Computed values

According to PBEsol, the (102) Ag2Bi2Sr surface [P4/nmm, tetragonal] has a vacuum work function of 3.76 eV.
According to r2SCAN+rVV10, the (031) Au2Ca surface [Imma, orthorhombic] has a vacuum work function of 3.29 eV.
According to r²SCAN, the (10-13) surface of La3As2Te [P-3m1] has a vacuum work function of 3.12 eV.
At the r²SCAN level, the (100) surface of MnIr8 [I4/mmm] shows a vacuum work function of 4.84 eV.
According to PBEsol, the (110) surface of Sc4RhIn [F-43m] has a vacuum work function of 3.88 eV.
According to r2SCAN+rVV10, the (105) SbSc3Te2 surface [Immm, orthorhombic] has a vacuum work function of 3.32 eV.
According to r2SCAN+rVV10, the (210) surface of TiFeSb [F-43m] has a vacuum work function of 3.96 eV.
At the r²SCAN level, the (20-21) Al3Ir surface [P63/mmc, hexagonal] shows a vacuum work function of 4.04 eV.
At the r²SCAN level, the (201) surface of Fe3Al8 [C2/c] shows a vacuum work function of 4.42 eV.
According to r²SCAN, the (331) Tc2TiV surface [Fm-3m, cubic] has a vacuum work function of 4.17 eV.
At the r²SCAN level, the (10-11) surface of YbHg2 [P6/mmm] shows a vacuum work function of 3.52 eV.
At the LDA level, the (150) BaCuSn2 surface [Cmcm, orthorhombic] shows a vacuum work function of 3.71 eV.